DFT results

When Cu2ZrTe3 (P21/m) is calculated with r²SCAN+D3(BJ), the formation energy is -0.56 eV/atom.
We ran hybrid DFT (HSE06) on Cs2SnBr4I2 (I4/mmm) and found that its formation energy is -1.31 eV/atom.